Computed values

Formula & Case & Theory & Remark & BE(In 3d5/2) relative to E_vac of the surface prior to adsorption (single-line experimental calibration) [eV] \\
\hline
clean InP(110) & surface In atom (bonded to 3 P, and to O of the adsorbate; 0.5 Å below the adsorbate-free surface's top heavy atom; one of 2 alike) beside intact adsorbed MoO2Cl2, coverage 0.68 per nm² & r²SCAN ΔSCF on r²SCAN+rVV10 geometries & its lab check passed, but had no case like this; its calibration, in a metal, may not carry over & 449.28 \\